Simulation summary

PbZn4S3Se2 [I4mm, tetragonal] was studied in r²SCAN, where its heat of formation equals -0.56 eV per atom. Within r²SCAN, Fe2Al3Si [Fd-3m, cubic] is found to have a heat of formation of -0.25 eV per atom. ordered Ge0.375Si0.625C [P3m1, trigonal] was studied in r²SCAN+rVV10, where its heat of formation equals 0.51 eV per atom. LaCu3O4 [Pm-3n, cubic] was studied in r²SCAN+D3(BJ), where its heat of formation equals -1.58 eV per atom. Within optB88-vdW, In4B2P3As3 [P3m1, trigonal] (remark: doubtful: it includes the strain energy of another functional's geometry) is found to have a heat of formation of 0.12 eV per atom. Within r²SCAN, Zn6InO8 [Fm-3m, cubic] is found to have a heat of formation of -1.30 eV per atom. Within r²SCAN, CdGeCl6 [R-3, rhombohedral] is found to have a heat of formation of -0.99 eV per atom. GdIn2 [P6/mmm, hexagonal] was studied in MACE-MPA-0 (machine-learned potential), where its heat of formation equals -0.44 eV per atom. Within PET-OMAD-S (machine-learned potential), MoTiTe4 [P-6m2, hexagonal] (remark: doubtful: it includes the strain energy of another functional's geometry) is found to have a heat of formation of -0.42 eV per atom. V2CoNi2Si4 [P3m1] was studied in SCAN+rVV10, where its heat of formation equals -0.22 eV per atom. Within r²SCAN, Fr2AgF6 [Fm-3m, cubic] is found to have a heat of formation of -1.98 eV per atom. Within SOGGA, Ni2AgSn [Amm2, orthorhombic] (remark: doubtful: it includes the strain energy of another functional's geometry) is found to have a heat of formation of -0.06 eV per atom.